DFT results

1. Ce-doped m-ZrO2 (P21/c), 6.25 cat% Ce, lattice-matched to the polar phase's (001) plane under +2% biaxial strain, own minimum-energy orientation, cation disorder from a single Zr30Ce2O64 SQS: r2SCAN+rVV10 (remark: not checked against measurements) relative energy with respect to the ferroelectric Pca2_1 film -51.5 meV per formula unit